Simulation summary

The (001) surface of Y2AgSe (Cmcm) (6.2 Å film) was studied in DFT-PBEsol, where its γ_surf equals 1.1 J m⁻².
Within DFT-HSE06, the (001) facet of Sc2NO (C2/c) (t_film = 11.1 Å) (remark: doubtful: it includes the strain energy of another functional's geometry) is found to have a γ_surf of 1.3 J m⁻².
Within DFT-PBEsol, the (100) facet of RbAuS2 (P4/mbm) (t_film = 15.3 Å) is found to have a γ_surf of 0.2 J m⁻².
Within DFT-r2SCAN, the (010) facet of NbW2Mo (Immm) (t_film = 6.7 Å) is found to have a γ_surf of 3.3 J m⁻².
Within r2SCAN-L, the (11-20) facet of PdAg (P-6m2) (t_film = 5.6 Å) is found to have a γ_surf of 1.3 J m⁻².
Within r2SCAN+SOC, the (110) surface of Ti2Ru (Cmcm) (8.9 Å film) (remark: doubtful: it includes the strain energy of another functional's geometry) is found to have a γ_surf of 2.6 J m⁻².
Within r2SCAN+SOC, the (110) facet of Si4C3Ge (Pmc21) (t_film = 8.6 Å) (remark: doubtful: it includes the strain energy of another functional's geometry) is found to have a γ_surf of 1.6 J m⁻².
The (101) facet of Zr2Co2Au (P4/mbm) (t_film = 10.3 Å) was studied in MACE-MPA-0 (machine-learned potential), where its γ_surf equals 1.8 J m⁻².
Within DFT-r2SCAN, the (110) facet of HfZrAuAg (P4mm) (t_film = 4.9 Å) is found to have a γ_surf of 1.6 J m⁻².
The (11-20) surface of MgLuAlO4 (R3m) (6.7 Å film) was studied in r2SCAN+D3(BJ), where its γ_surf equals 1.5 J m⁻².
The (11-20) facet of C40 titanium disilicide (P6222) (t_film = 8.6 Å) was studied in DFT-HSE06 (remark: doubtful: it includes the strain energy of another functional's geometry), where its γ_surf equals 2.0 J m⁻².
The (100) facet of PdGaAl (I4mm) (t_film = 5.0 Å) was studied in r2SCAN+D3(BJ)-ATM, where its γ_surf equals 1.4 J m⁻².